1. amorphous In-Ga-Zn oxide (In:Ga:Zn = 4:1:1), O atom (bonded to 1 In, 1 Ga and 1 Zn; 2.86 Å from the defect) at interstitial H (charge -1; as H on metal; nearest metals Ga at 1.6 Å, Zn at 1.8 Å, In at 2.5 Å, Zn at 2.7 Å and Ga at 3.1 Å): DFT (r2SCAN) (remark: not checked against measurements; a learned potential made the glass; usually not the lowest form at this charge; includes a lasting rearrangement of the glass; without the cell's charged background, about 0.2 eV higher per unit of positive charge; with the core hole its sign may differ) initial-state O 1s core-level binding energy shift relative to the O average in the defect-free film 0.29 eV, initial-state ΔBE(O 1s) vs. the same atom without the defect 0.00 eV
2. amorphous oxide of In and Ga in the atomic ratio 3:1, O atom (bonded to 4 In; 3.73 Å from the defect) at interstitial H (charge -1; as a hydroxyl; nearest metals Ga at 2.3 Å, In at 2.7 Å, In at 2.8 Å, In at 2.9 Å and In at 3.1 Å): DFT (r2SCAN) (remark: not checked against measurements; a learned potential made the glass; metals trap two of the electrons, and in HSE06 such forms are almost never as stable as charge +1; includes a lasting rearrangement of the glass; without the cell's charged background, about 0.2 eV higher per unit of positive charge; with the core hole its sign may differ) initial-state O 1s core-level binding energy shift relative to the O average in the defect-free film 0.08 eV, initial-state ΔBE(O 1s) vs. the same atom without the defect -0.01 eV
3. amorphous oxide of In and Zn in the atomic ratio 1:5, O atom (bonded to 2 In and 2 Zn; 3.40 Å from the defect) at an O vacancy with one H 3.5 Å away (charge -1; as H on metal; the missing O was bonded to 1 In and 3 Zn; the metals nearest to the vacant site are In at 1.6 Å, Zn at 1.9 Å, Zn at 2.6 Å, Zn at 2.6 Å and Zn at 3.0 Å): DFT (r2SCAN) (remark: not checked against measurements; a learned potential made the glass; metals trap two of the electrons, and in HSE06 such forms are almost never as stable as charge +1; includes a lasting rearrangement of the glass; without the cell's charged background, about 0.2 eV higher per unit of positive charge; with the core hole its sign may differ) initial-state O 1s core-level binding energy shift relative to the O average in the defect-free film 0.12 eV, initial-state ΔBE(O 1s) vs. the same atom without the defect 0.11 eV
4. amorphous oxide of In and Ga in the atomic ratio 1:1, O atom (bonded to 2 In and 1 Ga; 3.98 Å from the defect) at an O vacancy holding one H (charge -1; as H on metal; the missing O was bonded to 1 In and 2 Ga; nearest metals Ga at 1.6 Å, Ga at 1.6 Å, In at 2.3 Å, In at 3.4 Å and Ga at 3.6 Å): DFT (r2SCAN) (remark: not checked against measurements; a learned potential made the glass; metals trap two of the electrons, and in HSE06 such forms are almost never as stable as charge +1; without the cell's charged background, about 0.2 eV higher per unit of positive charge; with the core hole its sign may differ) initial-state O 1s core-level binding energy shift relative to the O average in the defect-free film -0.37 eV, initial-state ΔBE(O 1s) vs. the same atom without the defect -0.08 eV
5. amorphous form of InGaZnO4, O atom (bonded to 1 In, 1 Ga and 1 Zn; to 1 In, 1 Ga and 2 Zn without the defect; 2.33 Å from the defect) at an O vacancy with one H 2.3 Å away (charge -1; as H on metal; the missing O was bonded to 3 In and 1 Ga; the metals nearest to the vacant site are In at 1.9 Å, In at 1.9 Å, Ga at 2.1 Å, In at 2.6 Å and Ga at 3.6 Å): DFT (r2SCAN) (remark: not checked against measurements; a learned potential made the glass; it may ionize in a larger cell; metals trap two of the electrons, and in HSE06 such forms are almost never as stable as charge +1; without the cell's charged background, about 0.2 eV higher per unit of positive charge; with the core hole its sign may differ) initial-state O 1s core-level binding energy shift relative to the O average in the defect-free film 0.54 eV, initial-state ΔBE(O 1s) vs. the same atom without the defect 0.17 eV
6. amorphous In-Zn oxide (In:Zn = 1:3), O atom (bonded to 1 In and 3 Zn; 3.52 Å from the defect) at an O vacancy with one H 4.1 Å away (charge -1; as H on metal; the missing O was bonded to 1 In and 3 Zn; the metals nearest to the vacant site are In at 1.4 Å, Zn at 1.8 Å, Zn at 2.1 Å, Zn at 2.7 Å and Zn at 3.3 Å): DFT (r2SCAN) (remark: not checked against measurements; a learned potential made the glass; it may ionize in a larger cell; metals trap two of the electrons, and in HSE06 such forms are almost never as stable as charge +1; without the cell's charged background, about 0.2 eV higher per unit of positive charge; with the core hole its sign may differ) initial-state O 1s core-level binding energy shift relative to the O average in the defect-free film -0.23 eV, initial-state ΔBE(O 1s) vs. the same atom without the defect -0.14 eV
7. amorphous In-Ga-Zn-O (In:Ga:Zn = 1:1:4), O atom (bonded to 4 Zn; 3.14 Å from the defect) at an O vacancy with one H 4.2 Å away (charge -1; as H on metal; the missing O was bonded to 4 Zn; the metals nearest to the vacant site are Zn at 1.5 Å, Zn at 1.7 Å, In at 2.1 Å, Zn at 2.7 Å and Zn at 3.3 Å): DFT (r2SCAN) (remark: not checked against measurements; a learned potential made the glass; it may ionize in a larger cell; metals trap two of the electrons, and in HSE06 such forms are almost never as stable as charge +1; without the cell's charged background, about 0.2 eV higher per unit of positive charge; with the core hole its sign may differ) initial-state O 1s core-level binding energy shift relative to the O average in the defect-free film 0.09 eV, initial-state ΔBE(O 1s) vs. the same atom without the defect -0.01 eV
8. amorphous In-Ga-Zn-O (In:Ga:Zn = 5:1:3), O atom (neighbours Zn at 1.92 Å (which has 4 O), Zn at 1.97 Å (4 O), Zn at 2.00 Å (4 O), In at 2.32 Å (6 O)), pristine structure from quench run 5: DFT (r2SCAN) (remark: not checked against measurements; a learned potential made the glass) initial-state O 1s core-level binding energy shift relative to the O average in the defect-free film 0.00 eV
9. amorphous In-Ga-Zn oxide (In:Ga:Zn = 1:2:1), O atom (bonded to 3 In and 1 Ga; 3.75 Å from the defect) at an O vacancy (charge +2; the missing O was bonded to 1 In, 2 Ga and 1 Zn; nearest metals In at 2.2 Å, Ga at 2.3 Å, Ga at 2.3 Å, Zn at 2.4 Å and Ga at 3.2 Å): DFT (r2SCAN) (remark: not checked against measurements; a learned potential made the glass; includes a lasting rearrangement of the glass; without the cell's charged background, about 0.2 eV higher per unit of positive charge; with the core hole its sign may differ) initial-state O 1s core-level binding energy shift relative to the O average in the defect-free film 0.24 eV, initial-state ΔBE(O 1s) vs. the same atom without the defect 0.27 eV
10. amorphous In-Ga-Zn-O (In:Ga:Zn = 1:3:6), O atom (bonded to 1 Ga and 3 Zn; 3.63 Å from the defect) at an O vacancy (charge 0; the missing O was bonded to 1 Ga and 3 Zn; nearest metals Zn at 1.5 Å, Ga at 2.2 Å, Zn at 2.4 Å, Zn at 2.6 Å and Ga at 3.1 Å): DFT (r2SCAN) (remark: not checked against measurements; a learned potential made the glass; it may ionize in a larger cell; with the core hole its sign may differ) initial-state O 1s core-level binding energy shift relative to the O average in the defect-free film 0.28 eV, initial-state ΔBE(O 1s) vs. the same atom without the defect -0.11 eV
11. amorphous oxide of In and Zn in the atomic ratio 2:1, O atom (bonded to 3 In and 1 Zn; 2.69 Å from the defect) at an O vacancy with one H 2.8 Å away (charge -1; as H on metal; the missing O was bonded to 3 In; the metals nearest to the vacant site are In at 1.4 Å, Zn at 2.0 Å, Zn at 2.4 Å, In at 2.5 Å and Zn at 3.2 Å): DFT (r2SCAN) (remark: not checked against measurements; a learned potential made the glass; the structure isn't a minimum in HSE06; it may ionize in a larger cell; metals trap two of the electrons, and in HSE06 such forms are almost never as stable as charge +1; without the cell's charged background, about 0.2 eV higher per unit of positive charge; with the core hole its sign may differ) initial-state O 1s core-level binding energy shift relative to the O average in the defect-free film -0.10 eV, initial-state ΔBE(O 1s) vs. the same atom without the defect 0.19 eV
12. amorphous In-Ga-Zn oxide (In:Ga:Zn = 5:1:6), O atom (bonded to 2 In and 2 Zn; 3.53 Å from the defect) at an O vacancy (charge +2; the missing O was bonded to 1 In and 2 Zn; nearest metals In at 2.2 Å, Zn at 2.7 Å, Zn at 2.8 Å, Zn at 2.8 Å and Zn at 3.0 Å): DFT (r2SCAN) (remark: not checked against measurements; a learned potential made the glass; includes a lasting rearrangement of the glass; without the cell's charged background, about 0.2 eV higher per unit of positive charge; with the core hole its sign may differ) initial-state O 1s core-level binding energy shift relative to the O average in the defect-free film 0.35 eV, initial-state ΔBE(O 1s) vs. the same atom without the defect 0.31 eV